{"compound": "hydroxylated monoclinic HfO2(-111), with 2.3 terminal OH and 2.3 bridging OH per nm²", "system": "Hf atom (bonded to 4 O, and to 2 O of the surface) of intact adsorbed Hf(OiPr)4, coverage 0.57 per nm²", "method": "PBEsol ΔSCF on r2SCAN+rVV10 geometries", "remark": "its lab check passed, but had no case like this; its calibration, in a metal, may not carry over; less sure for a transition metal in a compound", "Hf 4f7/2 BE (vs. E_vac of the adsorbate-free surface, one-point calibration to experiment) [eV]": 20.74}